Relaxed structures from a DFT study of O on C's site at the double Shockley stacking fault (6,2) on (0001) in SiC (P63mc)

They can include metastable forms and reference structures, such as a clean host or a free molecule. Learned potentials proposed many of the starting structures, and made any amorphous part.

A guest at one site (C143OSi144), relaxed in r2SCAN:
288
Lattice="9.233 -5.3307 0 0 10.6614 0 -1.5388 0.8884 30.2153" pbc="T T T"
Si 4.614 -2.661 0.007
Si 7.7 -2.664 0.007
Si 6.163 -0.004 0.017
Si 7.689 2.666 0.007
Si 0.002 5.326 0.007
Si 3.078 5.339 0.017
Si 6.154 5.326 0.007
Si 9.226 5.327 0.017
Si 1.542 8.001 0.007
Si 3.078 -0.037 0.051
Si 1.507 2.685 0.051
Si 4.65 2.685 0.051
C 4.617 -2.663 1.897
C 7.696 -2.666 1.897
C 3.078 0.003 1.909
C 6.159 -0.001 1.904
C 1.541 2.665 1.909
C 4.615 2.665 1.909
C 7.693 2.664 1.897
C 0.003 5.33 1.897
C 3.078 5.334 1.904
C 6.154 5.33 1.897
C 1.539 7.999 1.897
C -0.002 10.66 1.904
Si 6.157 -1.778 2.534
Si 1.531 0.884 2.545
Si 4.625 0.884 2.545
Si 7.697 0.889 2.534
Si -0.007 3.558 2.539
Si 3.078 3.564 2.545
Si 6.163 3.558 2.539
Si 1.538 6.222 2.534
Si 4.618 6.222 2.534
Si 7.692 6.219 2.534
Si -0.001 8.883 2.534
Si 3.078 8.876 2.539
C 7.694 -4.442 4.425
C 3.078 -1.776 4.426
C 6.156 -1.777 4.425
C 1.539 0.889 4.428
C 4.617 0.889 4.428
C 7.695 0.889 4.425
C 0.001 3.554 4.426
C 3.078 3.555 4.428
C 6.156 3.554 4.426
C 1.539 6.22 4.425
C 4.617 6.22 4.425
C 0 8.884 4.425
Si 4.618 -2.665 5.054
Si 7.694 -2.666 5.054
Si 3.078 0 5.056
Si 6.158 -0.001 5.054
Si 1.539 2.666 5.056
Si 4.618 2.666 5.056
Si 7.695 2.665 5.054
Si 0.001 5.332 5.054
Si 3.078 5.334 5.054
Si 6.155 5.332 5.054
Si 1.538 7.996 5.054
Si -0.002 10.66 5.054
C 4.617 -2.665 6.936
C 7.695 -2.665 6.936
C 0 0 6.936
C 3.078 0 6.936
C 6.156 0 6.936
C 1.539 2.666 6.936
C 4.617 2.666 6.936
C 7.694 2.666 6.936
C 0.001 5.331 6.936
C 3.078 5.332 6.936
C 6.156 5.331 6.936
C 1.539 7.997 6.936
Si 6.156 -3.553 7.571
Si 1.539 -0.888 7.571
Si 4.617 -0.888 7.571
Si 7.695 -0.888 7.571
Si 0 1.777 7.571
Si 3.078 1.777 7.571
Si 6.156 1.777 7.571
Si 1.539 4.443 7.571
Si 4.617 4.443 7.571
Si 7.694 4.442 7.571
Si 0 7.108 7.571
Si 3.078 7.108 7.571
C 6.156 -3.553 9.459
C 1.539 -0.888 9.459
C 4.617 -0.888 9.459
C 7.695 -0.888 9.459
C 0 1.777 9.459
C 3.078 1.777 9.459
C 6.156 1.777 9.459
C 1.539 4.443 9.459
C 4.617 4.443 9.459
C 7.694 4.443 9.459
C 0 7.108 9.459
C 3.078 7.108 9.459
Si 4.617 -2.665 10.088
Si 7.694 -2.665 10.088
Si 0 0 10.088
Si 3.078 0 10.088
Si 6.156 0 10.088
Si 1.539 2.666 10.087
Si 4.617 2.666 10.088
Si 7.695 2.666 10.088
Si 0 5.331 10.088
Si 3.078 5.331 10.088
Si 6.156 5.331 10.088
Si 1.539 7.996 10.088
C 4.617 -2.665 11.97
C 7.695 -2.665 11.97
C 0 0 11.97
C 3.078 0 11.97
C 6.156 0 11.97
C 1.539 2.666 11.97
C 4.617 2.666 11.97
C 7.695 2.666 11.97
C 0 5.331 11.97
C 3.078 5.331 11.97
C 6.156 5.331 11.97
C 1.539 7.996 11.97
Si 7.694 -4.442 12.6
Si 3.078 -1.777 12.6
Si 6.156 -1.777 12.6
Si 1.539 0.889 12.6
Si 4.617 0.889 12.6
Si 7.695 0.889 12.6
Si 0 3.554 12.6
Si 3.078 3.554 12.6
Si 6.156 3.554 12.6
Si 1.539 6.22 12.6
Si 4.617 6.22 12.6
Si 0 8.885 12.6
C 7.694 -4.442 14.483
C 3.078 -1.776 14.483
C 6.156 -1.777 14.483
C 1.539 0.889 14.483
C 4.617 0.889 14.483
C 7.695 0.889 14.483
C 0.001 3.554 14.483
C 3.078 3.554 14.483
C 6.156 3.554 14.483
C 1.539 6.22 14.483
C 4.617 6.219 14.483
C 0 8.885 14.483
Si 6.155 -3.554 15.113
Si 1.539 -0.888 15.113
Si 4.617 -0.888 15.113
Si 7.695 -0.888 15.113
Si 0 1.777 15.113
Si 3.078 1.777 15.113
Si 6.156 1.777 15.113
Si 1.539 4.443 15.113
Si 4.616 4.442 15.113
Si 7.694 4.442 15.113
Si 0 7.108 15.113
Si 3.078 7.108 15.113
C 6.155 -3.554 16.996
C 1.539 -0.887 16.995
C 4.617 -0.888 16.996
C 7.695 -0.889 16.995
C 0 1.777 16.996
C 3.078 1.777 16.996
C 6.156 1.777 16.996
C 1.539 4.443 16.996
C 4.616 4.442 16.995
C 7.694 4.442 16.996
C 0 7.108 16.996
C 3.078 7.108 16.996
Si 4.617 -2.665 17.627
Si 7.694 -2.665 17.626
Si 0 0 17.626
Si 3.078 0 17.626
Si 6.157 -0.001 17.625
Si 1.539 2.666 17.626
Si 4.617 2.666 17.626
Si 7.694 2.666 17.627
Si 0 5.331 17.626
Si 3.078 5.331 17.626
Si 6.154 5.33 17.625
Si 1.539 7.998 17.625
C 4.617 -2.665 19.51
C 7.694 -2.666 19.509
C -0.001 0 19.509
C 3.079 0 19.509
C 6.159 -0.001 19.508
C 1.539 2.666 19.509
C 4.617 2.665 19.509
C 7.694 2.666 19.51
C 0.001 5.332 19.509
C 3.078 5.332 19.509
C 6.152 5.329 19.508
C 1.539 8 19.508
Si 3.079 -1.775 20.14
Si 6.156 -1.778 20.14
Si 1.539 0.888 20.139
Si 4.621 0.887 20.134
Si 7.696 0.889 20.14
Si 0 3.554 20.139
Si 3.078 3.554 20.139
Si 6.155 3.553 20.14
Si 1.539 6.224 20.134
Si 4.616 6.219 20.14
Si 7.691 6.217 20.134
Si 0 8.886 20.14
C 3.079 -1.775 22.025
C 6.156 -1.778 22.025
C 1.539 0.888 22.021
C 4.623 0.885 22.014
C 7.696 0.889 22.025
C 0 3.555 22.021
C 3.079 3.555 22.021
C 6.155 3.552 22.025
C 1.539 6.227 22.014
C 4.615 6.22 22.025
C 7.688 6.216 22.014
C -0.001 8.886 22.025
Si -0.008 1.773 22.647
Si 3.086 1.773 22.647
Si 1.539 4.452 22.647
Si 1.539 -0.888 22.663
Si 4.619 -0.888 22.657
Si 7.694 -0.888 22.663
Si 6.157 1.775 22.657
Si 4.617 4.443 22.663
Si 7.692 4.443 22.657
Si 0.001 7.11 22.657
Si 3.077 7.11 22.657
Si 6.155 7.106 22.657
C 1.539 -0.881 24.546
C 7.701 -0.892 24.546
C -0.03 1.76 24.521
C 3.108 1.76 24.521
C 4.61 4.439 24.546
C 1.539 4.477 24.521
C 4.621 -0.891 24.556
C 6.16 1.775 24.556
C 7.69 4.439 24.556
C 0 7.113 24.556
C 3.078 7.113 24.556
C 6.151 7.106 24.556
Si 3.073 -1.767 25.17
Si 6.166 -1.777 25.17
Si 1.539 0.946 25.173
Si 4.621 0.886 25.165
Si 7.7 0.88 25.17
Si 0.05 3.525 25.174
Si 3.028 3.525 25.174
Si 6.145 3.554 25.17
Si 1.539 6.224 25.165
Si 4.611 6.21 25.17
Si 7.69 6.217 25.165
Si 0.005 8.894 25.17
Si 1.539 2.666 27.031
C 7.698 -4.44 27.074
C 6.152 -1.777 27.073
C 1.539 0.817 27.074
C 4.613 0.891 27.073
C 7.693 0.892 27.073
C -0.062 3.59 27.075
C 3.14 3.59 27.075
C 6.159 3.554 27.073
C 1.539 6.215 27.073
C 4.618 6.223 27.073
C -0.002 8.882 27.073
C 3.08 8.882 27.073
Si 4.617 -2.665 27.683
Si 7.693 -2.658 27.692
Si 0.006 -0.004 27.692
Si 3.073 -0.004 27.692
Si 6.157 0 27.69
Si 4.618 2.672 27.692
Si 7.694 2.666 27.683
Si -0.006 5.329 27.692
Si 3.084 5.329 27.692
Si 6.155 5.33 27.689
Si 1.539 7.998 27.69
C 4.617 -2.665 29.595
C 0.009 0.034 29.604
C 3.069 0.034 29.604
C 6.158 -0.001 29.599
C -1.505 2.657 29.604
C 4.583 2.657 29.604
C 7.695 2.666 29.595
C 0.025 5.307 29.604
C 3.054 5.307 29.604
C 6.153 5.33 29.599
C 1.539 7.999 29.599
O 1.539 2.666 29.899

A guest at one site (C143OSi144), relaxed in r2SCAN:
288
Lattice="9.233 -5.3307 0 0 10.6614 0 -1.5388 0.8884 30.2153" pbc="T T T"
Si 9.23 -5.329 0.012
Si 7.729 -2.628 0.047
Si 3.105 -0.066 0.007
Si 6.163 -0.004 0.011
Si 9.219 -0.048 0.047
Si 4.687 2.675 0.007
Si 7.709 2.668 0.012
Si 3.075 5.334 0.012
Si 6.16 5.334 0.01
Si 1.539 7.992 0.01
Si 4.622 7.983 0.012
Si 0.997 2.979 0.244
C 7.648 -2.677 1.927
C -0.006 0.008 1.895
C 3.077 0.025 1.861
C 6.151 0.003 1.897
C 4.595 2.654 1.861
C 7.683 2.676 1.894
C 3.068 5.332 1.895
C 6.141 5.33 1.892
C -0.012 5.377 1.926
C 1.533 8.009 1.892
C 4.602 8.001 1.894
C 1.558 2.655 1.97
Si 3.069 -1.771 2.513
Si 6.139 -1.779 2.54
Si 1.535 0.895 2.532
Si 4.614 0.89 2.526
Si 7.688 0.905 2.54
Si -0.026 3.569 2.473
Si 3.071 3.555 2.532
Si 6.147 3.56 2.513
Si 1.526 6.233 2.536
Si 4.607 6.224 2.528
Si 7.676 6.224 2.536
Si -0.009 8.891 2.528
C 3.067 -1.764 4.409
C 6.14 -1.766 4.429
C 1.529 0.889 4.422
C 4.603 0.897 4.415
C 7.677 0.898 4.429
C -0.021 3.566 4.415
C 3.073 3.563 4.422
C 6.139 3.557 4.409
C 1.533 6.227 4.427
C 4.608 6.228 4.42
C 7.685 6.221 4.426
C -0.011 8.888 4.42
Si 4.606 -2.656 5.044
Si 7.688 -2.654 5.043
Si 3.066 0.008 5.046
Si 6.143 0.008 5.05
Si 1.518 2.678 5.033
Si 4.604 2.673 5.046
Si 7.681 2.671 5.044
Si -0.012 5.331 5.043
Si 3.07 5.338 5.048
Si 6.145 5.336 5.043
Si 1.529 8.003 5.043
Si -0.01 10.665 5.048
C 4.605 -2.66 6.933
C 7.683 -2.661 6.934
C -0.008 0.005 6.935
C 3.07 0.005 6.933
C 6.145 0.007 6.936
C 1.53 2.671 6.928
C 4.608 2.67 6.933
C 7.684 2.673 6.933
C -0.009 5.339 6.934
C 3.07 5.336 6.935
C 6.146 5.334 6.932
C 1.531 8.003 6.932
Si 6.146 -3.549 7.563
Si 1.531 -0.883 7.565
Si 4.608 -0.883 7.566
Si 7.686 -0.883 7.564
Si -0.009 1.784 7.562
Si 3.067 1.783 7.562
Si 6.147 1.783 7.566
Si 1.529 4.447 7.562
Si 4.608 4.447 7.565
Si 7.686 4.448 7.565
Si -0.008 7.114 7.563
Si 3.069 7.113 7.565
C 6.148 -3.55 9.458
C 1.533 -0.884 9.459
C 4.61 -0.885 9.46
C 7.687 -0.884 9.459
C -0.006 1.781 9.458
C 3.071 1.781 9.458
C 6.149 1.782 9.46
C 1.532 4.446 9.458
C 4.61 4.446 9.459
C 7.687 4.447 9.459
C -0.006 7.113 9.458
C 3.071 7.112 9.459
Si 4.61 -2.662 10.083
Si 7.688 -2.661 10.082
Si -0.006 0.005 10.083
Si 3.072 0.004 10.083
Si 6.149 0.004 10.083
Si 1.533 2.669 10.082
Si 4.61 2.669 10.083
Si 7.688 2.67 10.083
Si -0.006 5.335 10.082
Si 3.071 5.334 10.083
Si 6.149 5.335 10.083
Si 1.533 8 10.083
C 4.612 -2.663 11.972
C 7.69 -2.663 11.972
C -0.004 0.003 11.972
C 3.074 0.003 11.972
C 6.151 0.003 11.972
C 1.535 2.668 11.972
C 4.612 2.668 11.972
C 7.69 2.668 11.972
C -0.004 5.334 11.972
C 3.074 5.333 11.972
C 6.151 5.334 11.972
C 1.535 7.999 11.972
Si 7.69 -4.44 12.598
Si 3.074 -1.774 12.598
Si 6.152 -1.774 12.598
Si 1.535 0.891 12.598
Si 4.613 0.891 12.598
Si 7.691 0.891 12.598
Si -0.004 3.556 12.598
Si 3.074 3.556 12.598
Si 6.152 3.556 12.598
Si 1.535 6.222 12.598
Si 4.613 6.222 12.598
Si -0.004 8.887 12.598
C 7.693 -4.441 14.488
C 3.076 -1.775 14.488
C 6.154 -1.775 14.488
C 1.537 0.89 14.488
C 4.615 0.89 14.488
C 7.693 0.89 14.488
C -0.002 3.555 14.488
C 3.076 3.555 14.488
C 6.154 3.555 14.488
C 1.537 6.221 14.488
C 4.615 6.221 14.488
C -0.002 8.886 14.488
Si 6.154 -3.553 15.114
Si 1.538 -0.887 15.114
Si 4.615 -0.887 15.114
Si 7.693 -0.887 15.114
Si -0.001 1.778 15.114
Si 3.076 1.778 15.114
Si 6.154 1.778 15.114
Si 1.538 4.443 15.114
Si 4.615 4.443 15.114
Si 7.693 4.443 15.114
Si -0.001 7.109 15.114
Si 3.077 7.109 15.114
C 6.156 -3.554 17.004
C 1.54 -0.888 17.004
C 4.617 -0.888 17.004
C 7.695 -0.888 17.004
C 0.001 1.777 17.004
C 3.078 1.777 17.004
C 6.156 1.777 17.004
C 1.54 4.442 17.004
C 4.617 4.442 17.004
C 7.695 4.442 17.004
C 0.001 7.108 17.004
C 3.079 7.108 17.004
Si 4.618 -2.665 17.63
Si 7.695 -2.665 17.63
Si 0.001 0 17.629
Si 3.079 0 17.629
Si 6.157 0 17.63
Si 1.54 2.665 17.629
Si 4.618 2.665 17.629
Si 7.695 2.665 17.63
Si 0.001 5.33 17.63
Si 3.079 5.331 17.629
Si 6.157 5.331 17.629
Si 1.54 7.996 17.629
C 4.62 -2.666 19.52
C 7.698 -2.667 19.52
C 0.003 -0.001 19.519
C 3.081 -0.001 19.519
C 6.159 -0.001 19.52
C 1.542 2.664 19.52
C 4.619 2.664 19.519
C 7.697 2.663 19.52
C 0.003 5.329 19.52
C 3.081 5.33 19.519
C 6.159 5.329 19.519
C 1.542 7.994 19.519
Si 7.698 -4.444 20.145
Si 3.081 -1.778 20.144
Si 6.16 -1.778 20.146
Si 1.542 0.887 20.144
Si 4.62 0.887 20.144
Si 7.698 0.886 20.146
Si 0.004 3.552 20.145
Si 3.081 3.553 20.144
Si 6.159 3.552 20.144
Si 1.543 6.217 20.145
Si 4.62 6.217 20.144
Si 0.004 8.883 20.144
C 7.7 -4.445 22.035
C 3.083 -1.779 22.033
C 6.163 -1.779 22.036
C 1.544 0.886 22.034
C 4.622 0.886 22.033
C 7.7 0.884 22.036
C 0.006 3.551 22.036
C 3.083 3.552 22.034
C 6.16 3.551 22.033
C 1.544 6.216 22.035
C 4.622 6.216 22.033
C 0.006 8.882 22.033
Si 6.161 -3.557 22.664
Si 1.545 -0.891 22.664
Si 4.623 -0.892 22.664
Si 7.703 -0.893 22.671
Si 0.006 1.775 22.665
Si 3.083 1.774 22.661
Si 6.162 1.774 22.664
Si 1.544 4.439 22.665
Si 4.622 4.439 22.664
Si 7.7 4.438 22.663
Si 0.006 7.105 22.665
Si 3.085 7.105 22.663
C 6.162 -3.558 24.557
C 1.547 -0.892 24.562
C 4.626 -0.892 24.556
C 7.709 -0.896 24.572
C 0.008 1.772 24.563
C 3.084 1.774 24.556
C 6.164 1.772 24.556
C 1.547 4.438 24.563
C 4.624 4.438 24.562
C 7.702 4.436 24.555
C 0.008 7.105 24.558
C 3.087 7.105 24.555
Si 3.088 -1.781 25.183
Si 6.163 -1.782 25.188
Si 1.547 0.884 25.177
Si 4.625 0.884 25.176
Si 7.703 0.886 25.188
Si 0.017 3.545 25.196
Si 3.086 3.549 25.177
Si 6.165 3.548 25.183
Si 1.548 6.221 25.179
Si 4.624 6.217 25.185
Si 7.698 6.211 25.179
Si 0.006 8.88 25.185
C 3.089 -1.782 27.068
C 6.168 -1.782 27.07
C 1.551 0.883 27.082
C 4.623 0.885 27.058
C 7.705 0.882 27.07
C 0.032 3.536 27.118
C 3.089 3.547 27.082
C 6.166 3.548 27.068
C 1.549 6.22 27.06
C 4.623 6.215 27.072
C 7.699 6.21 27.06
C 0.008 8.882 27.072
Si 4.627 -2.668 27.719
Si 7.698 -2.682 27.709
Si 3.099 -0.013 27.699
Si 6.16 -0.002 27.702
Si 1.578 2.644 27.662
Si 4.639 2.655 27.699
Si 7.703 2.659 27.719
Si 0.017 5.336 27.709
Si 3.082 5.335 27.697
Si 6.162 5.325 27.706
Si 1.548 7.994 27.706
Si -0.002 10.657 27.697
O 1.801 2.515 29.471
C 7.66 -2.713 29.567
C 0.016 0.03 29.587
C 3.088 -0.007 29.592
C 6.127 0.017 29.574
C 4.629 2.661 29.592
C 7.694 2.67 29.604
C 3.06 5.303 29.587
C 6.156 5.328 29.597
C 0.025 5.386 29.567
C 1.542 7.998 29.596
C 4.613 7.995 29.604

A guest at one site (C143OSi144), relaxed in r2SCAN:
288
Lattice="9.233 -5.3307 0 0 10.6614 0 -1.5388 0.8884 30.2153" pbc="T T T"
Si 7.734 -2.654 0.017
Si 0.021 0.029 0.009
Si 6.151 0.013 0.007
Si 9.209 0.04 0.016
Si 4.436 2.706 0.034
Si 7.655 2.685 0.011
Si 6.159 5.322 0.005
Si 3.066 5.357 0.005
Si 1.529 7.999 0.001
Si 4.649 7.959 0.009
Si 1.624 2.828 0.134
C 3.074 0.046 1.827
C 4.61 -2.658 1.894
C 7.684 -2.65 1.903
C -0.003 0.016 1.893
C 6.145 0.012 1.896
C 4.589 2.675 1.915
C 7.678 2.684 1.898
C 3.067 5.343 1.897
C 6.144 5.339 1.894
C -0.019 5.356 1.906
C 1.529 8.014 1.887
C 1.488 2.716 1.994
Si 7.685 -4.428 2.527
Si 3.069 -1.757 2.503
Si 6.145 -1.765 2.527
Si 1.524 0.923 2.522
Si 4.611 0.907 2.524
Si 7.679 0.91 2.533
Si 6.138 3.564 2.525
Si 1.527 6.235 2.53
Si 4.605 6.228 2.531
Si -0.013 8.902 2.524
Si -0.035 3.585 2.565
Si 3.056 3.57 2.558
C 7.684 -4.426 4.422
C 3.066 -1.752 4.403
C 6.142 -1.761 4.422
C 1.532 0.904 4.418
C 4.601 0.903 4.417
C 7.679 0.908 4.426
C 3.067 3.577 4.444
C 6.142 3.571 4.423
C 1.527 6.236 4.425
C 4.605 6.235 4.424
C -0.012 8.9 4.418
C -0.028 3.582 4.452
Si 4.604 -2.647 5.041
Si -0.009 0.016 5.044
Si 3.066 0.018 5.046
Si 6.142 0.016 5.046
Si 1.523 2.686 5.049
Si 7.681 2.684 5.047
Si 6.145 5.346 5.047
Si 1.528 8.015 5.04
Si 7.677 -2.649 5.057
Si 4.605 2.682 5.05
Si -0.016 5.353 5.058
Si 3.067 5.35 5.056
C 4.604 -2.651 6.931
C 7.68 -2.654 6.941
C -0.009 0.014 6.933
C 3.068 0.013 6.933
C 6.145 0.013 6.934
C 1.527 2.678 6.938
C 4.608 2.677 6.937
C 7.685 2.68 6.935
C -0.01 5.349 6.943
C 3.068 5.347 6.941
C 6.145 5.344 6.935
C 1.531 8.012 6.93
Si 6.143 -3.542 7.568
Si 1.53 -0.875 7.565
Si 4.607 -0.876 7.565
Si 7.684 -0.875 7.568
Si -0.011 1.789 7.568
Si 3.068 1.789 7.566
Si 6.147 1.789 7.567
Si 1.529 4.455 7.569
Si 4.607 4.454 7.567
Si 7.685 4.456 7.566
Si -0.008 7.124 7.568
Si 3.068 7.122 7.567
C 6.146 -3.545 9.461
C 1.532 -0.879 9.459
C 4.61 -0.88 9.46
C 7.687 -0.879 9.461
C -0.008 1.785 9.461
C 3.071 1.785 9.46
C 6.149 1.786 9.461
C 1.532 4.451 9.462
C 4.61 4.451 9.461
C 7.687 4.452 9.46
C -0.006 7.119 9.461
C 3.07 7.118 9.461
Si 4.609 -2.657 10.085
Si 7.687 -2.657 10.085
Si -0.007 0.008 10.085
Si 3.071 0.008 10.084
Si 6.149 0.008 10.085
Si 1.532 2.673 10.085
Si 4.61 2.673 10.084
Si 7.688 2.674 10.085
Si -0.007 5.34 10.085
Si 3.071 5.339 10.084
Si 6.148 5.339 10.085
Si 1.532 8.006 10.085
C 4.612 -2.661 11.973
C 7.69 -2.661 11.973
C -0.004 0.004 11.973
C 3.073 0.004 11.972
C 6.151 0.004 11.973
C 1.535 2.67 11.973
C 4.612 2.67 11.973
C 7.69 2.67 11.973
C -0.004 5.336 11.973
C 3.074 5.335 11.973
C 6.151 5.335 11.973
C 1.535 8.001 11.973
Si 7.69 -4.439 12.599
Si 3.074 -1.773 12.6
Si 6.151 -1.773 12.599
Si 1.535 0.892 12.599
Si 4.613 0.892 12.599
Si 7.69 0.892 12.599
Si -0.004 3.558 12.599
Si 3.074 3.558 12.599
Si 6.151 3.557 12.599
Si 1.535 6.223 12.599
Si 4.613 6.223 12.599
Si -0.004 8.888 12.599
C 7.693 -4.442 14.488
C 3.076 -1.777 14.488
C 6.154 -1.777 14.488
C 1.537 0.888 14.488
C 4.615 0.888 14.488
C 7.693 0.888 14.488
C -0.001 3.554 14.488
C 3.076 3.554 14.488
C 6.154 3.554 14.488
C 1.538 6.219 14.488
C 4.615 6.219 14.488
C -0.001 8.884 14.488
Si 4.616 -0.889 15.114
Si 7.693 -0.889 15.114
Si -0.001 1.776 15.114
Si 3.077 1.776 15.114
Si 6.154 1.776 15.114
Si 1.538 4.442 15.114
Si 4.616 4.441 15.114
Si 7.693 4.441 15.114
Si -0.001 7.107 15.114
Si 3.077 7.107 15.114
Si 6.155 7.107 15.114
Si 1.538 9.772 15.114
C 4.618 -0.893 17.002
C 7.696 -0.893 17.002
C 0.001 1.772 17.002
C 3.079 1.772 17.002
C 6.156 1.772 17.002
C 1.54 4.438 17.002
C 4.618 4.438 17.002
C 7.695 4.437 17.002
C 0.001 7.103 17.002
C 3.079 7.103 17.002
C 6.157 7.103 17.002
C 1.54 9.768 17.002
Si 7.696 -2.671 17.629
Si 3.08 -0.005 17.628
Si 6.157 -0.006 17.629
Si 1.541 2.66 17.628
Si 4.618 2.66 17.628
Si 7.696 2.659 17.628
Si 0.002 5.325 17.628
Si 3.08 5.326 17.628
Si 6.157 5.325 17.628
Si 1.541 7.991 17.628
Si 4.619 7.991 17.628
Si 0.002 10.656 17.628
C 7.698 -2.674 19.518
C 3.082 -0.009 19.517
C 6.16 -0.01 19.517
C 1.543 2.657 19.517
C 4.621 2.656 19.517
C 7.698 2.655 19.517
C 0.004 5.322 19.517
C 3.082 5.322 19.517
C 6.16 5.321 19.517
C 1.543 7.987 19.517
C 4.623 7.987 19.517
C 0.004 10.652 19.517
Si 6.161 -1.786 20.145
Si 1.543 0.879 20.142
Si 4.622 0.878 20.143
Si 7.698 0.877 20.145
Si 0.004 3.545 20.143
Si 3.082 3.545 20.142
Si 6.16 3.544 20.143
Si 1.543 6.21 20.142
Si 4.622 6.21 20.142
Si 7.698 6.209 20.143
Si 0.003 8.874 20.141
Si 3.084 8.874 20.141
C 6.164 -1.789 22.035
C 1.545 0.874 22.03
C 4.625 0.875 22.03
C 7.7 0.873 22.034
C 0.007 3.541 22.031
C 3.085 3.542 22.03
C 6.163 3.54 22.031
C 1.545 6.206 22.03
C 4.625 6.206 22.03
C 7.7 6.206 22.032
C 0.004 8.87 22.027
C 3.088 8.869 22.027
Si 4.626 -0.902 22.665
Si 7.704 -0.904 22.67
Si 0.005 1.764 22.66
Si 3.087 1.763 22.656
Si 6.163 1.763 22.665
Si 1.545 4.429 22.661
Si 4.625 4.429 22.66
Si 7.701 4.429 22.664
Si 0.006 7.093 22.661
Si 3.085 7.092 22.66
Si 6.162 7.095 22.665
Si 1.546 9.751 22.651
C 3.087 1.758 24.548
C 1.549 9.737 24.536
C 4.63 -0.905 24.561
C 7.711 -0.909 24.571
C 0.009 1.76 24.555
C 6.164 1.761 24.559
C 1.549 4.427 24.555
C 4.628 4.427 24.552
C 7.702 4.428 24.56
C 0.006 7.089 24.553
C 3.087 7.087 24.552
C 6.163 7.094 24.559
Si 1.548 0.846 25.14
Si 6.169 -1.794 25.194
Si 4.626 0.874 25.184
Si 7.703 0.873 25.188
Si 0.021 3.534 25.193
Si 3.091 3.54 25.165
Si 6.162 3.538 25.187
Si 1.545 6.205 25.18
Si 4.625 6.202 25.181
Si 7.7 6.207 25.185
Si 0.007 8.863 25.176
Si 3.091 8.86 25.175
C 1.55 0.817 27.007
C 6.18 -1.792 27.084
C 4.624 0.877 27.073
C 7.703 0.871 27.071
C 0.05 3.523 27.113
C 3.088 3.54 27.055
C 6.157 3.54 27.075
C 1.543 6.208 27.065
C 4.624 6.199 27.067
C 7.702 6.212 27.074
C 0.005 8.861 27.065
C 3.096 8.853 27.06
Si 1.599 2.569 27.579
Si 7.728 -2.673 27.736
Si 3.101 -0.042 27.687
Si 6.165 -0.01 27.711
Si 4.616 2.657 27.725
Si 7.693 2.653 27.708
Si 0.011 5.329 27.724
Si 3.076 5.323 27.696
Si 6.162 5.32 27.707
Si 1.549 7.983 27.702
Si 4.638 7.974 27.708
Si 0 10.636 27.676
O 1.931 2.199 29.224
C 4.652 -2.682 29.599
C 3.123 -0.074 29.585
C 0.012 0.008 29.571
C 6.155 0.013 29.602
C -1.455 2.701 29.627
C 4.55 2.695 29.62
C 7.665 2.698 29.599
C 3.058 5.348 29.58
C 6.166 5.347 29.598
C -0.035 5.432 29.601
C 1.544 8.012 29.596
Si 1.591 0.764 30.163
